Calculated properties

We ran HSE06 on H₄GeNCl₃ (R3, #146) and found that its computed smallest direct gap is 2.966 eV.
When CS₁₄ (R-3m, #166) (at 3 GPa) is calculated with r²SCAN0, the computed smallest direct gap is 4.202 eV.
When Li₂Ca₂STeF₂ (P4mm, #99) is calculated with B3LYP, the computed smallest direct gap is 3.613 eV and the median energy of the optical transitions is 7.510 eV.
When Na₂CsAs (R-3m, #166) is calculated with HSE06, the computed smallest direct gap is 0.643 eV and the energy relative to the Pmmn structure is 24.35 meV/atom.
We ran LDA on a two-dimensional crystal of NbSe₂Cl₂ (in-plane uniaxial ε = +2%, ⊥ shortest lattice translation) and found that its computed smallest direct gap is 1.076 eV.
When TlCs₂I₃ (Immm, #71) is calculated with mTASK, the computed smallest direct gap is 5.522 eV.
We ran TASK on TaLiS₃ (Pnma, #62) and found that its computed smallest direct gap is 0.842 eV.
When TiSrP₂O₈ (C2/c, #15) is calculated with HSE06, the computed smallest direct gap is 4.533 eV.
We ran HSE06 on Nb₁₃LiO₃₃ (C2/m, #12) (shear strain of +2.25% between the [100] and [010] directions) (remark: doubtful: the cells may differ in a second way, such as a distortion that only some of them made, so their differences needn't come from the stated change) and found that its computed smallest direct gap is 3.762 eV, its hole mass (harmonic mean over directions) is 7.372 m_e and its energy relative to the unstrained cell is 0.214 meV/atom.
When Ag₂CaBaAs₂ (P-3m1, #164) (ε_[11-20] = -1.5%, uniaxial) is calculated with r²SCAN0, the computed smallest direct gap is 1.387 eV.
We ran HSE06+D3 on C10H8N2 (P21/c) (+1% uniaxial strain along [001]) and found that its computed smallest direct gap is 4.220 eV.
When C₃H₆N₂S (P2₁/c, #14) is calculated with HSE06+D3(BJ) (remark: doubtful: the cells may differ in a second way, such as a distortion that only some of them made, so their differences needn't come from the stated change), the computed smallest direct gap is 4.949 eV.